[OFR2] TaV2Si6 (C222): DOS within ~0.2 eV of E_F = 0.470 states/eV per atom
[r2SCAN+SOC] Zn2WTi5 (I4/mmm): DOS within ~0.2 eV of E_F = 1.254 states/eV per atom
[vdW-DF3-opt2] BaAuSi (P63/mmc): DOS within ~0.2 eV of E_F = 0.745 states/eV per atom
[MS1] W3B2 (P4/mbm): DOS within ~0.2 eV of E_F = 0.388 states/eV per atom
[HSE03] tau-MnAl (P4/mmm): DOS within ~0.2 eV of E_F = 0.400 states/eV per atom, spin polarisation of the electronic states near the Fermi level = -48.27 %, largest on-site spin moment = 3.926 Bohr magnetons; vs measured: MnAl (τ, P4/mmm): ordered moment = 1.94 μB (for Mn)
[hybrid DFT (HSE06)] In2Pd3Sc2 (R-3m): DOS within ~0.2 eV of E_F = 0.259 states/eV per atom
[optB88-vdW] PdYAs (P6_3mc): DOS within ~0.2 eV of E_F = 0.137 states/eV per atom
[r2SCAN+D3(BJ)+SOC] RuTiGe (P6_3/mmc) (remark: doubtful): DOS within ~0.2 eV of E_F = 0.567 states/eV per atom
[DFT-LDA] TaZn5 (P-62m), on the lattice of TaAu5: DOS within ~0.2 eV of E_F = 0.806 states/eV per atom
[r2SCAN+SOC] AlAu2Zn (P4/mmm), lattice parameters set to MgAu2Al values: DOS within ~0.2 eV of E_F = 0.245 states/eV per atom, ⟨v_F⟩ = 12.31 10⁵ m/s
[DFT (r2SCAN)] Mg3RhCu2 (P4/mmm): DOS within ~0.2 eV of E_F = 0.310 states/eV per atom
[SOGGA] Zn2Pt2IrNiTa2 (C222): DOS within ~0.2 eV of E_F = 0.599 states/eV per atom
[HISS] Fe3CoPt2 (P4/mmm) (remark: doubtful: it relaxed to a cell whose proportions differ from the given one's by over 8%): DOS within ~0.2 eV of E_F = 0.146 states/eV per atom, spin polarisation of the electronic states near the Fermi level = 34.33 %, largest on-site spin moment = 3.624 Bohr magnetons
[DFT (r2SCAN)] Nb3VC2N2 (Pmm2): DOS within ~0.2 eV of E_F = 0.454 states/eV per atom
[DFT-LDA] Al2Fe2La2C (C2/m), -0.8% biaxial strain parallel to (001): DOS within ~0.2 eV of E_F = 0.706 states/eV per atom, ΔE vs. the undeformed cell = 1.166 meV/atom, mean biaxial stress (tension positive) = -1.351 GPa
[DFT-LDA] RuTi5 (P4/mmm): DOS within ~0.2 eV of E_F = 1.408 states/eV per atom
[DFT (r2SCAN)] ZrHf3O (Pm-3m): DOS within ~0.2 eV of E_F = 0.648 states/eV per atom, intraband plasma frequency ω_p (isotropic average) = 4.710 eV, directionally averaged resistivity–mean free path product = 11.43 10⁻¹⁶ Ω m²
[DFT (r2SCAN)] Ge4Si (I4/mmm): DOS within ~0.2 eV of E_F = 0.358 states/eV per atom, intraband plasma frequency ω_p (isotropic average) = 8.284 eV, free-carrier plasma energy in the ab plane = 7.606 eV, c-axis unscreened plasma energy = 9.497 eV, directionally averaged resistivity–mean free path product = 8.904 10⁻¹⁶ Ω m², in-plane ρ_0 × λ (⊥ c) = 10.17 10⁻¹⁶ Ω m²
[DFT-LDA] CsWBr6 (cesium hexabromotungstate(V)) (R-3m), under biaxial strain of +4.5% in the (0001) plane, other dimensions fixed: DOS within ~0.2 eV of E_F = 1.136 states/eV per atom, ΔE vs. the undeformed cell = 20.86 meV/atom, mean biaxial stress (tension positive) = 2.040 GPa
[DFT (PBEsol)] SnScZn2 (P4/mmm): DOS within ~0.2 eV of E_F = 0.291 states/eV per atom, ⟨v_F⟩ = 8.210 10⁵ m/s, Hill-averaged shear modulus G_H = 54.91 GPa, Young's modulus (Voigt–Reuss–Hill average) = 135.2 GPa, elastic constant C11 = 155.2 GPa, elastic constant C12 = 60.62 GPa
[rVV10] V2TaS6 (R-3): DOS within ~0.2 eV of E_F = 0.590 states/eV per atom, spin polarisation of the electronic states near the Fermi level = 39.48 %, largest on-site spin moment = 1.025 Bohr magnetons
[TASK] Zr2InAl (P4/mmm), +1% biaxial strain in the (100) plane, other dimensions held: DOS within ~0.2 eV of E_F = 0.588 states/eV per atom, ⟨v_F⟩ = 4.541 10⁵ m/s
[SOGGA] Al5Rh4Ru (P4/mmm): DOS within ~0.2 eV of E_F = 0.234 states/eV per atom
[optB86b-vdW] AlCu2BaS4 (I-42m): DOS within ~0.2 eV of E_F = 0.487 states/eV per atom
[HISS] HfIr2In (I4/mmm): DOS within ~0.2 eV of E_F = 0.171 states/eV per atom, ⟨v_F⟩ = 11.27 10⁵ m/s
[DFT (r2SCAN)] Cu2CdBaP2 (P-3m1), lattice parameters set to BaMgCu2P2 values: DOS within ~0.2 eV of E_F = 0.090 states/eV per atom
[hybrid DFT (HSE06)] ZnAgHf (P4/nmm): DOS within ~0.2 eV of E_F = 0.411 states/eV per atom
[GAM] PbTi5 (Cmmm): DOS within ~0.2 eV of E_F = 1.332 states/eV per atom
[DFT-LDA] Sn4CdO5 (I-4m2): DOS within ~0.2 eV of E_F = 0.234 states/eV per atom
[OFR2] PbGe (Imm2): DOS within ~0.2 eV of E_F = 0.156 states/eV per atom
[hybrid DFT (HSE06)] AlGa2N2As (Imm2): DOS within ~0.2 eV of E_F = 0.013 states/eV per atom
[DFT (PBEsol)] Rh3Sn (I4/mmm), -1% biaxial strain in the (100) plane: DOS within ~0.2 eV of E_F = 1.296 states/eV per atom, ⟨v_F⟩ = 2.045 10⁵ m/s, ΔE vs. the undeformed cell = 3.029 meV/atom, mean biaxial stress (tension positive) = -3.286 GPa